Computed values

With r²SCAN, we obtain for Nb4BC [Fdd2, #43] an average volume per atom of 14 Å3/atom.